Crystal & Method & Remark & Segregation energy from the Ir lattice interior, most stable bulk site as reference (negative = stable segregation) [eV] \\
\hline
diffusion of sulfur along the Σ3 (111)[1$\bar{1}$0] symmetrical tilt grain boundary in face-centered cubic iridium & PBEsol & the same calculation in r2SCAN missed its lab check; the defect probably lies lower away from the boundary & -0.21 \\